## Cd6SnSe8 in F-43m
HSE06 results
computed band gap: 0.91 eV

## MnInCrS4 in Imma
r²SCAN results
magnetic moment: 0.00 Bohr magnetons per atom

## BiInO3 in Pnma
r²SCAN results
magnetic moment: 0.00 Bohr magnetons per atom

## Cu6PdO8 in Immm
r²SCAN results
volume: 11.3 Å³/atom

## CaRh2Ga2 in I4/mmm
r²SCAN results
D_calc: 7.06 g cm⁻³
energy relative to the most stable decomposition products: -28 meV atom⁻¹
cohesive energy: 4.51 eV atom⁻¹
D(EF): 0.25 per eV per atom

## IrGaGe in R-3m
PBEsol results
D_calc: 10.88 g cm⁻³
energy relative to the most stable decomposition products: 140 meV atom⁻¹
D(EF): 0.55 per eV per atom

## Ir2ZnGe in Fm-3m
PBEsol results
shear modulus: 65 GPa
Young modulus: 178 GPa

## beta-manganese monosulfide
r2SCAN+rVV10 results
magnetic moment: 0.00 Bohr magnetons per atom

## ordered BaSrMg0.5Cd0.5MoO6 in R-3, (01-18) facet
r2SCAN+rVV10 results
E_surf: 1.25 J/m^2

## MnGa4Al in I4/mcm
r²SCAN results
D_calc: 6.02 g cm⁻³
energy relative to the most stable decomposition products: 83 meV atom⁻¹
cohesive energy: 3.07 eV atom⁻¹
D(EF): 0.41 per eV per atom

## Li2Mg2Te3 in Cmcm
r²SCAN results
enthalpy of formation: -1.04 eV atom⁻¹

## Pb2BeSi2O7 in P42/mnm
r²SCAN results
electronic contribution to the dielectric constant: 3.88
frequency of the lowest Γ-point optical mode: -20 cm-1
max. Gamma-point phonon frequency (incl. LO/TO splitting): 1065 cm-1

## Nd2Si2O7 in P-1
HSE06 results
enthalpy of formation: -3.30 eV atom⁻¹

## Lu2YC in Immm
r2SCAN+D4 results
bulk modulus B0: 64 GPa

## Pd2AuAs6 in Pca2_1, (010) facet
r²SCAN results
remark: on (010), S next to Au, H to As
r2SCAN E_act for surface dissociation of H2S (gas-phase initial state): 0.33 eV
r2SCAN H2S* dissociation barrier: 0.47 eV
H2S dissociation TS energy (r2SCAN): 0.33 eV
DFT-r2SCAN energy of side-by-side H2S dissociation products: 0.18 eV

## Ca6MgCu5PbP5 in Amm2, no spin
r2SCANh results
enthalpy of formation: -0.85 eV atom⁻¹

## Mg2Hf4N in P-3m1
r²SCAN results
D_calc: 9.47 g cm⁻³
energy relative to the most stable decomposition products: 72 meV atom⁻¹
cohesive energy: 5.39 eV atom⁻¹
D(EF): 0.73 per eV per atom

## ThB2C2 in P4/mbm, (112) facet
r²SCAN results
E_surf: 1.78 J/m^2

## NaSH in P4/nmm
r2SCAN+rVV10 results
energy barrier for interlayer sliding: 7.35 meV/Å²
energy barrier for interlayer sliding at the more resistant gap if two exist: 7.35 meV/Å²

## K2Ba2MgHf2O5F6 in P4/nmm
r2SCAN+rVV10 results
enthalpy of formation: -3.71 eV atom⁻¹

## H-type La2Si2O7 in P-1
HSE06 results
εs: 14.1

## Ag16Cd7GaMoSi7Te8Se24 in Cm
r2SCAN+rVV10 results
enthalpy of formation: -0.32 eV atom⁻¹

## Mg2CrN3 in P-1, (12-1) surface
r²SCAN results
E_surf: 0.92 J/m^2

## FeV3N4 in P-6m2
r²SCAN results
shear modulus: 219 GPa
Young modulus: 525 GPa